{"formula": "hexagonal NbV4C3", "sg": "P6_3/mmc", "case": "pressure: 5 GPa", "xc": "PET-OMat-S (machine-learned potential)", "volume [Å³/atom]": 11}
{"formula": "monoclinic BiSb3SeTe5", "sg": "Cm", "xc": "rev-vdW-DF2", "remark": "doubtful: it relaxed to a cell whose proportions differ from the given one's by over 8%", "formation energy [eV/atom]": -0.2}